Calculations on WS₂O (P6/mmm) with PET-MAD-S 1.6 (machine-learned potential) (remark: doubtful: the cell and its end members may not have kept one structure) yield an energy of mixing from WO3 and WS3 in the P6/mmm structure of -2.760 meV/atom. Calculations on W₃S₇O₂ (Cmmm) with vdW-DF2 (remark: doubtful: it includes the strain energy of another functional's geometry) yield an energy of mixing from WO3 and WS3 in the P6/mmm structure of 187.7 meV/atom.